At the MS2 level, ScTeH in No. 187 shows a CBM effective mass of 0.34 m_e.

According to DFT-PBEsol, Cu2MgSiS2Te2 in No. 42 has a CBM effective mass of 0.23 m_e.

According to r2SCAN+D3(BJ), Al4TeSe3At4 in P1 (remark: doubtful) has a CBM effective mass of 0.41 m_e.

According to DFT-r2SCAN, Pb5SnTe6 in C2/m (remark: doubtful) has a CBM effective mass of 0.15 m_e.